Q: What does PBEsol at r2SCAN's lattice give for a missing Zn atom next to a H interstitial defect in IGZO (InGaZnO4) in P2/m (Ga and Zn ordered in rows, charge -1, Cs symmetry, local vibrational mode: the highest of 3, mainly a stretch of O-H)?
A: The ν_harm is 3368 cm-1.